Calculated properties

DFT-r2SCAN gives an ordered Hf0.5Zr0.5N(10-14) slab [No. 166] an adsorption energy of O by r2SCAN of -1.234 eV.
r²SCAN+U gives Y2Ru2O7 (yttrium ruthenate) [No. 227] a density of 6.23 g/cm³ and an energy above competing phases of -54 meV/atom.
DFT-r2SCAN gives the (100) surface of Zr8O2N3 [C2/m] a work function of 4.3 eV.
DFT-r2SCAN gives the (100) surface of NbAuAl2 [P4/mmm] a surface energy of 1.9 J/m².
DFT-r2SCAN predicts that Y7Pt3 [P63mc] has a formation energy of -0.9 eV per atom.
DFT-r2SCAN predicts that an Y2CSe(10-14) slab [No. 166] (remark: on (10−14), next to C and Y) has an energy of H2's fragments side by side in r2SCAN of -0.84 eV.
DFT-PBEsol gives the (001) surface of HfTa2N [P4/nmm] a work function of 3.1 eV.
r²SCAN with spin-orbit coupling gives AgInTeSe [I212121] a valley splitting of the valence edge in r2SCAN of 0.000 meV.
r²SCAN+rVV10 predicts that the Li-Ru-Sn compound LiRuSn4 [No. 140] has a formation energy of -0.3 eV per atom.
the study of doping limits (r²SCAN, against HSE06's band edges) gives Ti9GeO20 [No. 12] a p-type doping limit above the valence-band top of 1.31 eV.
HSE06, as a correction to r²SCAN+rVV10 gives a (010) slab of HoNbO4 (holmium niobate) [No. 15] (remark: 4f levels left out) an ionisation energy by HSE06 of 8.51 eV and an electron affinity by HSE06 of 3.29 eV.
optB86b-vdW gives KNbOI4 [No. 5] a volume of 32 Å³ per atom.
DFT-r2SCAN gives carbon in an interstitial position in Mg-Cd-In compound Mg2Cd3In6 [No. 2] (remark: sensitive to the k-mesh) a binding energy of one added C atom of -1.99 eV.
DFT-r2SCAN predicts that Sc6Te5S [No. 12] has a shear modulus of 38 GPa and a Young's modulus of 95 GPa.
DFT-r2SCAN gives the Y-Rh-Sn compound YRhSn2 [No. 63] a volume of 22 Å³ per atom.
DFT-HSE06 predicts that Cd2ZnTe2Se [No. 36] has a calculated band gap of 1.8 eV.